| Compound | Symmetry | System | Theory | Remark | Result |
|---|---|---|---|---|---|
| InGaZnO4 (amorphous, quench rate = 270 K/ps) | - | In atom (bonded to 6 O; 3.24 Å from the defect) at an O vacancy (charge +2; the missing O was bonded to 3 In; nearest metals In at 2.3 Å, In at 2.5 Å, In at 2.7 Å, In at 3.2 Å and Ga at 3.5 Å) | r²SCAN | such values missed their lab check, which had only other elements; a learned potential made the glass | ¹¹⁵In nuclear quadrupole coupling constant (C_Q) 173 MHz; electric field gradient asymmetry parameter 0.10 |
| α-quartz silica | P3221 | Si vacancy defect (Vac_Si), total magnetization (μB): 1 for q = -1, 0 for q = -2, metastable minimum for q = -2 | HSE06 | one charge is never the lowest (negative U); such energies were too low in their lab check | photon energy of vertical emission on electron capture at charge -1, if radiative 2.01 eV; vertical optical ionization energy, electron to the conduction band, initial charge state -2 4.81 eV; vertical emission energy for radiative hole capture at charge state -2 3.01 eV; vertical optical transition energy for hole ionization at q = -1 5.81 eV |
| bare ruthenium(0001) | - | reaction Hf(NMe2)4 → C8H23HfN4* + H* (by C-H scission; Hf(NMe2)4 = tetrakis(dimethylamido)hafnium) at a full inhibitor layer of isopropanol (bound by iPrOH → C3H7O* + ½ H2; 3.8 per nm²), less one molecule per cell,, surface cell area 1.57 nm² | rev-vdW-DF2//r2SCAN+rVV10 | not checked against measurements; no path to this product was searched; the inhibitors move aside, over an unknown barrier | reaction energy to the adsorbed products, relative to the separated reactants -0.92 eV |
| (0001)-oriented β-Si3N4 with surface concentrations of 6.0 × 10¹⁴ NH2/cm² and 6.0 × 10¹⁴ NH/cm² | - | C atom (in C5HF6O2, which has no bond to the surface; bonded to 3 F and C; one of 2 alike) of reacted hexafluoroacetylacetone (enol) (split into C5HF6O2 (with no bond to the surface) and H (on N)), θ = 0.67 nm⁻² | PBEsol ΔSCF on r2SCAN+rVV10 geometries | its lab check passed, but had no case like this; other products may be lower | C 1s BE (vs. E_vac of the adsorbate-free surface, one-point calibration to experiment) 295.77 eV |
| hydroxylated monoclinic HfO2(-111), with 2.3 terminal OH and 2.3 bridging OH per nm² | - | reaction O-H* + Ta(NtBu)(NEt2)3 → O-Ta(NtBu)(NEt2)2* + HNEt2 (first ligand exchange), 1.31 nm² cell | rev-vdW-DF2//r2SCAN+rVV10 | not checked against measurements | adsorption energy prior to reaction, negative for binding -1.41 eV; energy of reaction between isolated reactants and isolated products -0.45 eV; reaction energy ΔE, separated reactants → separated products, at the most favorable site found -2.13 eV; reaction energy from separated reactants to adsorbed products, before desorption -1.49 eV; desorption energy of the gaseous product 1.03 eV |
| a-Al2O3 with a surface OH coverage of 7.2 per nm² | - | inhibitor layer of acetic acid (bound by AcOH + OH* → C2H3O2* + H2O), surface cell area 1.11 nm² | r2SCAN+rVV10 | this method missed its lab check on layers' densities and losses; one patch of a glass that a learned potential made; the full layer is unfavourable at 200 °C and 100 Pa; the slab has a lower form | maximum coverage before sites run out or added molecules gain over 1.1 eV less than the first 5.4 molecules per nm² |
| SiMe3(NMe2) adsorbed on hydroxylated wurtzite ZnO(0001), with 5.6 bridging OH per nm² | - | 0.92 intact molecules per nm² | rev-vdW-DF2//r2SCAN+rVV10 | not checked against measurements; the slab has an unscreened polarization field; a bond of the surface opens | E_ads (negative for stable adsorption) -0.69 eV |
| a-InGaZnO (In:Ga:Zn = 2:1:2) | - | In atom (neighbours O at 2.09, 2.12, 2.19, 2.24, 2.35 and 2.49 Å; nearest metal Zn at 2.97 Å; 4.72 Å from the defect) at an O vacancy (charge +1; the missing O was bonded to 1 In and 2 Ga; nearest metals Ga at 1.6 Å, Ga at 2.0 Å, In at 2.5 Å, Zn at 3.4 Å and Zn at 3.5 Å) | LAK on r2SCAN geometries | a learned potential made the glass; the structure isn't a minimum in HSE06; it may ionize in a larger cell; this form is never the stable one in HSE06 | atomic s spin population ρs in the PAW sphere 0.001 electrons; p-electron spin moment of the atom within its PAW sphere 0.001 electrons; d-orbital spin population in the atom's PAW sphere 0.000 electrons |
| tungsten cluster containing 4 atoms, supported on silver(111) | - | without surface reaction | PBEsol | the same calculation in r2SCAN+rVV10 missed its lab check | energy of the heaped or upright form less the flat-lying form 0.27 eV |
| a-InGaZnO (In:Ga:Zn = 3:2:1) | - | Ga atom (bonded to 4 O; 3.41 Å from the defect) at an O vacancy (charge 0; the missing O was bonded to 2 In and 1 Ga; nearest metals In at 1.8 Å, In at 2.3 Å, Ga at 2.6 Å, Ga at 3.0 Å and Ga at 3.3 Å) | r²SCAN | not checked against measurements; a learned potential made the glass; it may ionize in a larger cell; with the core hole its sign may differ | initial-state Ga 1s core-level binding energy shift relative to the Ga average in the defect-free film 0.67 eV; Ga 1s binding energy shift without final-state effects, relative to the same atom in the absence of the defect -0.10 eV |
| diamond cubic silicon | - | W interstitial defect (W_i), uncharged defects, concentration 1×10^20 cm^-3 | PBEsol (partly with r2SCAN force constants) + T-matrix and Boltzmann transport | the same calculation in r2SCAN missed its lab check; from a small supercell, whose images affect the defect strongly | average rate of phonon scattering by defects at 1 THz 1.7 ns⁻¹; average rate of phonon scattering by defects at 1.5 THz 11 ns⁻¹; average rate of phonon scattering by defects at 2 THz 56 ns⁻¹; average rate of phonon scattering by defects at 3 THz 260 ns⁻¹; average rate of phonon scattering by defects at 4 THz 190 ns⁻¹; average rate of phonon scattering by defects at 6 THz 190 ns⁻¹ |
| bare molybdenum(110) | - | reaction toluidine → C7H8N* + H* (by C-H scission; toluidine = p-toluidine), surface cell area 1.12 nm² | r2SCAN+rVV10 | this method missed its lab check on barriers | surface reaction barrier starting from the adsorbed state 0.46 eV; apparent barrier (transition state vs. separated reactants) -3.10 eV |